Computed values

compound  symmetry  system  method  remark  result
GaP  No. 216  P knock-on, single 14.3 eV recoil event, 4 Ga nearest neighbours, 144-atom supercell at 0 K, initial velocity ~3° from [-1-1-1] and 3° from the vector to one of those neighbours, aimed to miss the Ga atom 2.4 Å ahead by 0.1 Å  RPBE on r²SCAN geometries  not checked against measurements  total formation energy of the relaxed residual defects 5.65 eV
AlF3  -  F knock-on, 176-atom α-AlF3 supercell at 0 K, 2-fold Al-coordinated recoil atom, kicked ≈3° from a bond, back away from the neighbour, 29° to the nearest bond, 57° off the c axis, b = 0.8 Å for the F atom 5.0 Å ahead, one trajectory, T_recoil = 39.1 eV  PBEsol on r²SCAN geometries  not checked against measurements  total formation energy of the relaxed residual defects 5.17 eV
HfO2  -  Hf knock-on, baddeleyite-type monoclinic phase, a < b < c, β = 99°, 7 O neighbours, 192 atoms at 0 K, PKA launched ≈3° from [001], at 31° to the closest bond vector, impact parameter 1.1 Å to the O atom 1.8 Å along the path  r²SCAN molecular dynamics  not checked against measurements  E_stored (relaxed defects, E_PKA = 39.1 eV) 9.94 eV; E_stored (relaxed defects, E_PKA = 42.8 eV) 11.50 eV